Calculated properties

bulk AlAs (F-43m) in which 3.12% of the aluminum sites are occupied by cadmium (impurity density 6.8×10²⁰ cm⁻³), periodic neutral impurities, r2SCAN lattice of the undoped host, spin-orbit coupling neglected
functional: DFT-r2SCAN
remark: not checked against measurements
dopant scattering potential for holes (rms matrix element times cell volume, between states 0.55 Å⁻¹ apart and 0.17 eV from the band edge): 98 eV Å³

OH-terminated amorphous InGaZnO₄ (6.9 OH nm⁻²), reaction OH* + EtSH → SEt* + H2O (surface group's replacement), 1.16 nm² supercell
functional: transition-state theory on rev-vdW-DF2//r2SCAN+rVV10
remark: not checked against measurements; one patch of a glass that a learned potential made
log10 of the rate of crossing the barrier in s⁻¹ (from the gas at 1 Torr, per free site, 200 °C): 4.5
log10 of the rate of crossing the barrier in s⁻¹ (from the gas at 1 Torr, per free site, 300 °C): 3.8
log10 of the rate of crossing the barrier in s⁻¹ (from the gas at 1 Torr, per free site, 400 °C): 3.3
log10 of the rate constant of crossing the barrier in s⁻¹ (from the adsorbed state, 100 °C): 9.7
log10 of the rate constant of crossing the barrier in s⁻¹ (from the adsorbed state, 200 °C): 10.2
log10 of the rate constant of crossing the barrier in s⁻¹ (from the adsorbed state, 300 °C): 10.6

tetragonal (P42/nmc) HfO2 with Gd on 12.5% of the cation sites and compensating vacancies on 3.12% of the O sites, clamped to the polar phase's (111) plane at -2% biaxial strain, in its own lowest orientation, one quasi-random Hf28Gd4O62 cell
functional: HSE06 on r2SCAN+rVV10 geometries
remark: the same calculation in r2SCAN+rVV10 missed its lab check; the tetragonal cell is distorted, and is tetragonal only on average
energy relative to the polar Pca21 film: -28.6 meV per formula unit

reaction NbCp(CO)4(g) + 4 SiH3Cl(g) → NbSi2(s) + 2 SiH2Cl2(g) + 5/3 CH3CCH(g) + 4 CO(g) + 19/6 H2(g)
functional: r2SCAN+rVV10//rev-vdW-DF2
remark: this method missed its lab check, putting depositions too far uphill
electronic reaction energy: 4.18 eV
reaction free energy with each gas at 1 bar (200 °C): 0.08 eV
reaction free energy with each gas at 1 bar (300 °C): -0.72 eV
reaction free energy with each gas at 1 bar (400 °C): -1.50 eV

the aqueous oxidation of the Si-C bond of Si(OSiH3)2(OH)-CH3 (a cluster model of a low-k organosilicate) by HO2⁻, 3 further explicit waters, etchant at 1 mol/L, multistep oxidation
functional: ωB97M-V/C-PCM//B3LYP-D4
remark: this method missed its lab check
Gibbs energy of the reactant complex relative to the separated reactants (25 °C): -10.5 kJ/mol
Gibbs energy of the first transition state relative to the separated reactants (Si-O forms, 25 °C): 31.6 kJ/mol
Gibbs energy of the intermediate relative to the separated reactants (adduct, 25 °C): 15.7 kJ/mol
Gibbs energy of the product complex relative to the separated reactants (25 °C): -346.8 kJ/mol

amorphous GaF3, reaction Ga(HCOO)2* + F* + HCOOH(g) → Ga(HCOO)3* + HF(g) at a top Ga atom (originally bonded to 5 F), 1.39 nm² cell
functional: ωB97M-V//r2SCAN+rVV10
remark: not checked against measurements; one site of one small amorphous model
reaction energy of the ligand's uptake: 0.03 eV

gaseous MoO2HCl, name: chlorohydridodioxomolybdenum
functional: binary-encounter-Bethe (BEB) theory on G0W0 levels//ωB97X-D3(BJ)
remark: not checked against measurements
total electron-impact ionization cross section at 15 eV: 0.806 Å²
total electron-impact ionization cross section at 20 eV: 3.25 Å²
total electron-impact ionization cross section at 30 eV: 6.65 Å²
total electron-impact ionization cross section at 50 eV: 9.66 Å²
total electron-impact ionization cross section at 70 eV: 10.6 Å²
total electron-impact ionization cross section at 100 eV: 10.6 Å²

thermal ALD of Co films on the (0001) surface of Co with CpCo(CO)2 as precursor and H₂O₂ as coreactant, doses: 10 Pa for 2 s then 100 Pa for 10 s, with 5 s purges
functional: a mean-field microkinetic model on RPBE//rev-vdW-DF2 (worse than guessing on published processes)
remark: this model missed its lab check; the model has no sink for the precursor's carbon, so any that stays limits growth; no growth of Co, with solid C favoured; that may be false, as this functional puts deposition too far uphill
net Co growth per cycle (100 °C): 0.00 atoms/nm²
net Co growth per cycle (200 °C): 0.00 atoms/nm²